Computed values

HSE06 gives Fe2GeO5 [Pmc21] a decomposition energy (negative if stable) of 76 meV atom⁻¹.

revTPSS gives Rh7Y4Ge6 [Im-3m] a density ρ of 8.77 g/cm3 and a density of states at the Fermi level of 0.52 per eV per atom.

r2SCAN predicts that NiSc3C4 [Immm] has a total magnetic moment per atom of 0.00 Bohr magnetons per atom.

r2SCAN predicts that the (112) surface of Fe5B2P [I4/mcm] has a surface energy γ of 2.17 J/m^2.

r2SCAN gives Ta6Ni7 [R-3m] a total magnetic moment per atom of 0.00 Bohr magnetons per atom.

r2SCAN gives infinite-layer CuCaO2 a calculated direct band gap of 1.02 eV.

HSE06 predicts that VO [P63/mmc] has a formation enthalpy of -2.45 eV atom⁻¹. Experimentally, VO (face-centred cubic, NaCl type, Fm-3m) has a formation enthalpy of -432 kJ/mol (298 K).

r2SCAN predicts that Al3GaNi2O8 [P4122] has a formation enthalpy of -2.51 eV atom⁻¹.

r2SCAN predicts that the (001) surface of AuI [P42/ncm] has an ionisation energy of 5.12 eV.

r2SCAN+rVV10 predicts that MgSO3·5H2O [P1] has a bulk modulus K of 29 GPa.

r2SCAN predicts that PdFe [P21/m] has a formation enthalpy of -0.08 eV atom⁻¹.

r2SCAN gives Mn2Ni2SbTe [F-43m] a bulk modulus K of 109 GPa.

r2SCAN predicts that HfCuO3 [P21] has a volume of 11.7 Å³/atom.

HSE06+D3 gives Sb2SiSe5 [P-1] a volume of 25.4 Å³/atom.

r2SCAN+U gives FeMnO3 [Ibca] (remark: the magnetic order is undecided) a total magnetic moment per atom of 0.00 Bohr magnetons per atom.

r2SCAN+U predicts that Zn3VO5 [Pca21] has a volume of 11.3 Å³/atom.

r2SCAN+D4 gives Bi4As2Te3 [P-3m1] a bulk modulus K of 34 GPa.

r2SCAN predicts that V4TaN5 [P-6m2] has a bulk modulus K of 351 GPa.

r2SCAN gives pyrochlore Cd2Sb2O7 a volume of 12.4 Å³/atom.

r2SCAN gives MgSmBa2N3 [P-6m2] a formation enthalpy of -0.77 eV atom⁻¹.

r2SCAN gives the (111) surface of HfMn3Rh4 [Im-3m] a surface energy γ of 2.38 J/m^2.

r2SCAN predicts that TiWN2 [P4/mmm] has a total magnetic moment per atom of 0.00 Bohr magnetons per atom.

r2SCAN+rVV10 predicts that Zn2In2Se5 [P63/mmc] has a calculated direct band gap of 1.25 eV.

r2SCAN+rVV10 gives NiZnLa2S6 [P21] a calculated direct band gap of 0.85 eV.

r2SCAN gives Ga2MoO5 [P-1] a formation enthalpy of -1.99 eV atom⁻¹.

PBEsol gives the (221) surface of Heusler SnTiCo2 [Fm-3m] a surface energy γ of 2.08 J/m^2.

r2SCAN gives the (10-1) surface of Ti2BC [C2/m] a surface energy γ of 2.59 J/m^2.

HSE06 predicts that RhOF [Pnma] has a calculated direct band gap of 2.93 eV.

r2SCAN gives Pd5CoGe3 [Pmm2] a calculated energy band gap of 0.00 eV.

HSE06 gives NaAg2Cu2Fe5Se10 [P2] a calculated energy band gap of 1.65 eV.

PBEsol+DMFT at 600 K with a fixed double counting, paramagnetic gives Co2MgP2 [I4/mmm] (double counting: fixed, bands: pbesol, kelvin: 600) a charge gap of the paramagnetic DMFT solution of 0.0 eV, a DMFT mass enhancement of 1.36, an electronic specific heat coefficient γ per formula unit from dynamical mean-field theory of 7.7 mJ/(mol K²), a max. long-lived local moment m_z (DMFT, PM phase) of 0.19 Bohr magnetons and a largest instantaneous local magnetic moment along one axis from DMFT of 1.34 Bohr magnetons.

r2SCAN linear response predicts that NiCo2 [P-3m1] (transition: Curie) has a T_C^MFA (linear response) of 2270 K, a Weiss temperature from linear-response exchange parameters of 2270 K, a magnon bandwidth from linear-response theory of 917 meV and a magnon stiffness (linear response) of 820 meV Å².